crystal	symmetry	system	theory	remark	formation energy [eV]
TaMoN2	P-3m1	neutral carbon interstitial, relative to the pure elements, supercell of 32 atoms	DFT (PBE)	-	3.84
ThSiS	I4/mmm	neutral thorium vacancy, relative to the pure elements, supercell of 30 atoms	PET-MAD-S 1.6 (machine-learned potential)	-	4.70
ordered CoGe0.5Si0.5	P2_1	neutral germanium vacancy (next to 7 Co, 3 Ge and 3 Si), relative to the pure elements, supercell of 32 atoms	PET-OMat-S (machine-learned potential)	-	1.24
cubic SrTiO3	Pm-3m	neutral antisite strontium on the titanium sublattice, relative to the pure elements, supercell of 40 atoms	DFT (PBEsol)	-	10.40
D019 ZrNi3	-	neutral nickel vacancy, 24-atom supercell, Ni-rich conditions	DFT (LDA)	doubtful: it includes the strain energy of another functional's geometry	1.96
ordered Sn0.125Ge0.75Si0.125	P3m1	neutral antisite germanium on the tin sublattice, relative to the pure elements, supercell of 32 atoms	MACE-MPA-0 (machine-learned potential)	-	-0.18
BiSbTe3	R3m	neutral Sb vacancy, 35-atom cell, from the pure elements	DFT (LDA)	doubtful: it includes the strain energy of another functional's geometry	1.90
cubic K2Sn2O3	-	neutral native potassium interstitial, relative to the pure elements, supercell of 28 atoms	DFT (PBEsol)	-	2.87
rock-salt CaTe	Fm-3m	neutral calcium vacancy, 32-atom supercell, Te-rich conditions	PW91	-	1.96
AlNbCSi	R3m	neutral antisite aluminum on the silicon sublattice, relative to the pure elements, supercell of 28 atoms	DFT (r2SCAN)	doubtful: it includes the strain energy of another functional's geometry	-0.13
ordered In0.4Al0.6Sb	P1	neutral aluminum vacancy (site 3 of 3), relative to the pure elements, supercell of 30 atoms	MACE-MPA-0 (machine-learned potential)	-	1.44
ZrSiC2	R3m	neutral antisite carbon on the silicon sublattice, relative to the pure elements, supercell of 28 atoms	DFT (PBEsol)	-	4.98